{"compound": "the reaction Ni(CH2CHCH2)(Cp)* → Ni(CH2CHCH2)* + (Cp)* on Ni/Si-terminated NiSi(111) precovered with 1.9 (Cp) per nm²", "system": "1.54 nm² cell", "method": "r2SCAN+rVV10//rev-vdW-DF2", "remark": "the same calculation in rev-vdW-DF2 missed its lab check on clean surfaces' barriers; a lower path may have been missed", "activation energy from the adsorbed reactant [eV]": 0.91, "saddle-point energy with respect to the gaseous reactant [eV]": -1.27}
{"compound": "reaction iPr-dad* → CH3CH(CH2)NCHCHNCH(CH3)CH3* + H* on Al-terminated NiAl(100)", "system": "iPr-dad: 1,4-diisopropyl-1,4-diazabutadiene", "method": "rev-vdW-DF2", "remark": "this method missed its lab check", "activation energy from the adsorbed reactant [eV]": 1.31, "saddle-point energy with respect to the gaseous reactant [eV]": -2.85}
{"compound": "reaction IrCp(CO)2* → Ir(cyclo[CCHCHCHCH])(CO)2* + H* on Ir(111)", "method": "RPBE//rev-vdW-DF2", "remark": "an adsorbate's ring lies on the surface, and has nearly left its metal", "activation energy from the adsorbed reactant [eV]": 0.69}
{"compound": "the reaction Al(N(CH3)3)* → Al* + N(CH3)3* on Pt(111)", "method": "r2SCAN+rVV10//rev-vdW-DF2", "remark": "the same calculation in rev-vdW-DF2 missed its lab check", "activation energy from the adsorbed reactant [eV]": 1.64}
{"compound": "SiF₂I₂(a) → SiFI₂(a) + F(a) on the Si-terminated (110) face of Mo₅Si₃", "method": "optB88-vdW//rev-vdW-DF2", "remark": "the same calculation in rev-vdW-DF2 missed its lab check; the path may rise further; only an estimate, as no saddle converged", "activation energy from the adsorbed reactant [eV]": 0.08, "saddle-point energy with respect to the gaseous reactant [eV]": -0.55}
{"compound": "the reaction Ni(CO)* → Ni* + CO* on Ni-terminated δ-Ni2Si(100) (axes b < a < c) precovered with 15.3 Si per nm²", "system": "1.05 nm² cell", "method": "r2SCAN+rVV10//rev-vdW-DF2", "remark": "the same calculation in rev-vdW-DF2 missed its lab check on clean surfaces' barriers; the barrier may be far too high, as the path may not begin at the reactant's lowest pose", "activation energy from the adsorbed reactant [eV]": 0.96, "transition-state destabilization relative to the clean surface, both energies referenced to the gas (positive = less stable) [eV]": 0.50}
{"compound": "elementary step MoBr₄* → MoBr₃* + Br* on Zn-covered Mo(110) with 14.3 preadsorbed Zn atoms per nm²", "system": "lateral cell area: 1.12 nm²", "method": "rev-vdW-DF2", "remark": "this method missed its lab check on clean surfaces' barriers", "activation energy from the adsorbed reactant [eV]": 0.48, "saddle-point energy with respect to the gaseous reactant [eV]": -1.88}
{"compound": "splitting of surface-bound Rh(CH₂CHCH₂)(CO)₂ into surface-bound Rh(CH₂CHCH)(CO)₂ and H on the Al/Rh-terminated (110) face of RhAl already carrying 2.0 CH₃CH(CH₂)CH₃ adsorbates per square nanometer", "system": "lateral cell area: 1.01 nm²", "method": "optB88-vdW//rev-vdW-DF2", "remark": "the same calculation in rev-vdW-DF2 missed its lab check on clean surfaces' barriers; the layer rearranges into a higher form than its reference, and a lower one may exist; the barrier may be too high, as the path starts above the reactants' lowest state", "activation energy from the adsorbed reactant [eV]": 1.08}
{"compound": "reaction Al(Me-amd)(CH3)* → Al(Me-amd)* + CH3* on Al/Cu-terminated θ-CuAl2(101)", "system": "Me-amd: N,N'-dimethylacetamidinate", "method": "optB88-vdW//rev-vdW-DF2", "remark": "the same calculation in rev-vdW-DF2 missed its lab check", "activation energy from the adsorbed reactant [eV]": 0.74}
{"compound": "SiH₂I₂* → SiH₂I* + I* over Si-terminated CoSi₂(111) in the presence of 3.6 CO per nm²", "system": "lateral cell area: 1.12 nm²", "method": "rev-vdW-DF2", "remark": "this method missed its lab check on clean surfaces' barriers", "activation energy from the adsorbed reactant [eV]": 0.40, "ETS − E(separately adsorbed products) [eV]": 1.11, "transition-state destabilization relative to the clean surface, both energies referenced to the gas (positive = less stable) [eV]": 0.00}
{"compound": "SiHBr* → SiH* + Br* on Si-terminated HfSi(210) (b < c < a)", "method": "RPBE//rev-vdW-DF2", "activation energy from the adsorbed reactant [eV]": 0.04}
{"compound": "conversion of adsorbed N₂O to adsorbed N₂ plus adsorbed oxygen on Ru(0001) covered beforehand by 0.6 p-cymene per nm²", "system": "1.59 nm² cell, cymene: p-cymene", "method": "RPBE//rev-vdW-DF2", "activation energy from the adsorbed reactant [eV]": 0.10, "ETS − E(separately adsorbed products) [eV]": 3.12}